LaC₃O (#164)
functional: r²SCAN+rVV10
⟨γ⟩_Wulff: 1.26 J/m2
particle flatness (Wulff model): 2.12
particle elongation (Gibbs–Wulff construction): 1
sphericity of the equilibrium crystal shape: 0.85
energy of formation for a particle 5 nanometres in size: -1.171 eV per atom